First-principles data

## the reaction SiH2I2* → SiH2I* + I* on Co/Si-terminated CoSi(100) precovered with 13.7 Si per nm², 1.17 nm² cell
optB88-vdW//rev-vdW-DF2 results
remark: the same calculation in rev-vdW-DF2 missed its lab check on clean surfaces' barriers
activation barrier relative to the adsorbed reactant: 0.37 eV
reverse activation barrier from the separately adsorbed products: 1.62 eV
saddle-point energy with respect to the gaseous reactant: -0.34 eV